First-principles data

Within DFT-PBEsol, Rh interstitial at the 60° 1/2⟨110⟩ dislocation in Rh (space group Fm-3m, #225) (Burgers vector 1/2⟨110⟩, line along ⟨110⟩, glide plane (111), one defect per 8.0 Å of line) is found to have a distance of its best site from the core's centre of 2.4 Å and an excess Voronoi volume of its best site in the clean core of 4.2 %.

Si interstitial at the Si core of the vacancy-type Frank partial in SiC (space group P63mc, #186) (4H polytype, Burgers vector 1/4[0001], line along ⟨11-20⟩, fault plane (0001), lowest core structure found, one defect per 12.3 Å of line) was studied in DFT-r2SCAN, where its distance of its best site from the core's centre (charge +1) equals 0.7 Å and its excess Voronoi volume of its best site in the clean core (charge +1) equals 8.9 %.

Within DFT-r2SCAN, the N vacancy at the threading screw dislocation (TSD) with b = c in AlN (space group P63mc, #186) (Burgers vector [0001], line along [0001], lowest core structure found, one defect per 10.0 Å of line) is found to have a distance of its best site from the core's centre (charge +1) of 1.0 Å and an excess Voronoi volume of its best site in the clean core (charge +1) of 4.0 %.